First-principles data

CsSb(PO₄)₂ [P3̄] was studied in DFT-r2SCAN, where its formation enthalpy equals -2.2 eV/atom.
the vanadium manganese aluminum arsenide V₂Mn₄AlAs [P4/mmm] was studied in DFT-r2SCAN, where its total magnetic moment per atom equals 1.2 μ_B/atom.
Zr₃Ti₂CSb₃ [P6₃/mcm] was studied in DFT-r2SCAN, where its total magnetic moment per atom equals 0.0 μ_B/atom.
the sodium gold selenide NaAuSe [I4/m] was studied in DFT-r2SCAN, where its total magnetic moment per atom equals 0.0 μ_B/atom.
the nickel iridium tantalum telluride Ni₃IrTa₂Te₄ [P2₁/m] was studied in r²SCAN+rVV10, where its mass density equals 10.11 g/cc, its energy above the lowest-energy combination of other phases equals 47 meV/atom, its cohesive energy (E_coh) equals 5.30 eV/atom and its total DOS at the Fermi energy equals 0.44 per eV per atom.
Within DFT-HSE06, hypochlorous acid (HClO) [Cc] is found to have a theoretical direct gap Eg^dir of 4.46 eV.
dipotassium hexafluorotitanate (K₂TiF₆) [P6₃mc] was studied in DFT-HSE06, where its theoretical VBM–CBM gap equals 7.3 eV.
Within r²SCAN+rVV10, strontium bromoiodide (SrIBr) [Pnma] is found to have a mass density of 4.93 g/cc, an energy above the lowest-energy combination of other phases of -30 meV/atom and a cohesive energy (E_coh) of 3.84 eV/atom.